Computed values

At the DFT-LDA level, a (100)-oriented Fe$_8$Co$_2$Si surface (C2/m) (13.7 Å slab) shows an electronic density of states near the Fermi level (within about 0.2 eV) of 0.975 states/eV per atom, a spin polarization near the Fermi level of -32.70 % and a maximum local spin moment of 2.709 Bohr magnetons.
According to DFT-LDA, the (111) surface plane of cubic potassium hexabromoiridate(IV) (11.7 Å slab) has an electronic density of states near the Fermi level (within about 0.2 eV) of 0.994 states/eV per atom.
According to DFT (PBEsol), the (0001) surface of AgCu2Al4 (R-3m) (15.3 Å film) (remark: doubtful) has an electronic density of states near the Fermi level (within about 0.2 eV) of 0.312 states/eV per atom.
According to HSEsol, the (101) surface of Au8Al (I4/mmm) (14.4 Å film) has an electronic density of states near the Fermi level (within about 0.2 eV) of 0.293 states/eV per atom.
According to BEEF-vdW, Mo2BC (Cmcm) has an electronic density of states near the Fermi level (within about 0.2 eV) of 0.389 states/eV per atom.
At the r2SCAN meta-GGA level, a (110)-oriented IrCuAl$_2$ surface (Cmme) (4.3 Å slab) shows an electronic density of states near the Fermi level (within about 0.2 eV) of 0.547 states/eV per atom.
According to HSE06 hybrid DFT, TiIr$_3$ (P6$_3$/mmc) has an electronic density of states near the Fermi level (within about 0.2 eV) of 0.560 states/eV per atom.
At the r2SCAN+rVV10 level, a (110)-oriented Ti$_4$MnRh$_3$ surface (P4/mmm) (4.2 Å slab) shows an electronic density of states near the Fermi level (within about 0.2 eV) of 0.783 states/eV per atom.
At the HSE06 hybrid DFT level, a (110)-oriented Pt$_5$PdZn$_4$ surface (P4/mmm) (7.9 Å slab) shows an electronic density of states near the Fermi level (within about 0.2 eV) of 0.257 states/eV per atom.
At the r2SCAN+rVV10 level, a (10$\bar{1}$1)-oriented SrMg$_2$Cu$_2$Sn$_2$ surface (R$\bar{3}$m) (11.5 Å slab) shows an electronic density of states near the Fermi level (within about 0.2 eV) of 0.329 states/eV per atom.
According to r2SCAN meta-GGA, a (110) film of MnAu2Zn (about 9 Å thick, with Ag for the outermost Au) has an electronic density of states near the Fermi level (within about 0.2 eV) of 0.361 states/eV per atom and a maximum local spin moment of 4.467 Bohr magnetons.
At the DFT (PBEsol) level, LaIrNi$_2$ (R3m) shows an electronic density of states near the Fermi level (within about 0.2 eV) of 0.748 states/eV per atom, a ⟨v$_F$⟩ of 3.002 10⁵ m/s, an isotropic shear modulus μ (Hill approximation) of 37.27 GPa, a Young's modulus E in the Hill approximation of 100.5 GPa, a C11 of 246.1 GPa and a C12 of 72.11 GPa.
At the rMS-RPBEl level, W$_2$IrRh (I4/mmm) shows an electronic density of states near the Fermi level (within about 0.2 eV) of 0.431 states/eV per atom and a ⟨v$_F$⟩ of 7.485 10⁵ m/s.
At the WC level, a (100)-oriented Ta$_4$Co$_5$ surface (I4/mmm) (16.0 Å slab) shows an electronic density of states near the Fermi level (within about 0.2 eV) of 0.945 states/eV per atom.
According to DFT (PBEsol), the (110) surface of Ta2Ru3IrAl2 (P4mm) (4.3 Å film) has an electronic density of states near the Fermi level (within about 0.2 eV) of 0.759 states/eV per atom.
At the DFT (PBEsol) level, MoCr (Cmmm) shows an electronic density of states near the Fermi level (within about 0.2 eV) of 0.765 states/eV per atom and a ⟨v$_F$⟩ of 5.549 10⁵ m/s.